r2SCAN+U run on Ba2NbWO6 (space group Fm-3m) finished: mean Ba Bader volume = 21.4 Å³, mean Nb Bader volume = 9.0 Å³, mean W Bader volume = 12.2 Å³, mean O Bader volume = 12.5 Å³
DFT-r2SCAN run on GaIrZr2 (space group No. 11) finished: mean Zr Bader volume = 14.5 Å³, mean Ir Bader volume = 27.0 Å³, mean Ga Bader volume = 20.4 Å³
DFT-r2SCAN run on AgLa3Mg (space group No. 63) finished: mean La Bader volume = 31.8 Å³, mean Mg Bader volume = 26.9 Å³, mean Ag Bader volume = 34.4 Å³
DFT-r2SCAN run on Sc2Mg2AuHgZn2 (space group P-4m2) finished: mean Sc Bader volume = 11.7 Å³, mean Mg Bader volume = 6.1 Å³, mean Au Bader volume = 32.6 Å³, mean Hg Bader volume = 32.5 Å³, mean Zn Bader volume = 23.3 Å³
DFT-r2SCAN run on Co4NiRh2Pt2 (space group C2/m) finished: mean Co Bader volume = 10.4 Å³, mean Ni Bader volume = 10.6 Å³, mean Rh Bader volume = 14.5 Å³, mean Pt Bader volume = 16.7 Å³
DFT-r2SCAN run on Ca3N6SnZr2 (space group No. 12) finished: mean Ca Bader volume = 11.5 Å³, mean Zr Bader volume = 10.8 Å³, mean Sn Bader volume = 12.4 Å³, mean N Bader volume = 15.1 Å³
r2SCAN+rVV10 run on CH6F6N3P (space group No. 166) finished: mean C Bader volume = 4.0 Å³, mean H Bader volume = 2.8 Å³, mean P Bader volume = 2.1 Å³, mean N Bader volume = 15.2 Å³, mean F Bader volume = 13.6 Å³
DFT-r2SCAN run on MnNiPd14 (space group No. 123) finished: mean Mn Bader volume = 10.5 Å³, mean Ni Bader volume = 11.2 Å³, mean Pd Bader volume = 15.2 Å³
r2SCAN+rVV10 run on Rb2S3Zr (space group No. 63) finished: mean Rb Bader volume = 29.2 Å³, mean Zr Bader volume = 13.8 Å³, mean S Bader volume = 36.8 Å³
DFT-r2SCAN run on CuGa5Pd6 (space group No. 10) finished: mean Pd Bader volume = 16.6 Å³, mean Cu Bader volume = 11.6 Å³, mean Ga Bader volume = 11.9 Å³
DFT-r2SCAN run on AgBa4Ir3 (space group No. 6) finished: mean Ba Bader volume = 29.4 Å³, mean Ir Bader volume = 33.4 Å³, mean Ag Bader volume = 29.6 Å³
DFT-r2SCAN run on C15 Laves phase CeRh2 finished: mean Ce Bader volume = 18.6 Å³, mean Rh Bader volume = 17.7 Å³